{"compound": "Al4PSb3", "space_group": "Pmm2, #25", "method": "r²SCAN", "arithmetic mean of the Voigt and Reuss shear moduli [GPa]": 36.24, "Hill Young's modulus E_H [GPa]": 91.04, "polycrystalline Poisson's ratio ν (Hill average)": 0.256, "theoretical Vickers hardness (H_v, empirical model) [GPa]": 5.472, "polycrystalline longitudinal sound velocity [km/s]": 5.341}
{"compound": "tin germanide SnGe", "space_group": "P6_3mc, #186", "method": "LDA", "remark": "doubtful: it includes the strain energy of another functional's geometry", "ΔE relative to Imm2 [meV atom⁻¹]": -16.02}
{"compound": "Mg4SeTe3", "space_group": "Pm, #6", "method": "PBEsol", "⟨d⟩ from the Mg site to its 4 NNs [Å]": 2.736}
{"compound": "Ta", "space_group": "Im-3m, #229", "observed": "shear modulus = 69 GPa (annealed), Young's modulus = 186.33 GPa (293 K), C11 = 260.2 GPa (bcc, 298 K), C12 = 161 GPa (single crystal, 300 K)", "method": "AM05", "DOS near E_F (about ±0.2 eV) [states/eV per atom]": 1.280, "average band velocity magnitude at E_F [10⁵ m/s]": 6.231, "arithmetic mean of the Voigt and Reuss shear moduli [GPa]": 74.37, "Hill Young's modulus E_H [GPa]": 199.8, "single-crystal elastic constant C11 [GPa]": 299.4, "single-crystal elastic constant C12 [GPa]": 169.1}
{"compound": "indium lead phosphide In2PbP2", "space_group": "Cmcm, #63", "system": "-1.6% [100] uniaxial strain", "method": "PBE", "V/N [Å^3/atom]": 26.1}
{"compound": "indium fluoride InF3", "space_group": "R-3c, #167", "observed": "band gap = 8.2 eV", "method": "AM05", "computed minimum direct band gap [eV]": 4.210}
{"compound": "Li2TaNbO6", "space_group": "P4/m", "method": "PET-OMat-S (machine-learned potential)", "remark": "without LO-TO splitting", "highest phonon wavenumber at q = 0 (without LO–TO splitting) [1/cm]": 865}
{"compound": "mercury zinc telluride Hg2ZnTe3", "space_group": "Imm2, #44", "system": "ε_biax = +1.5% in the (010) plane", "method": "r²SCAN", "lowest ω_opt(Γ) (< 0 if imaginary) [1/cm]": 21.32}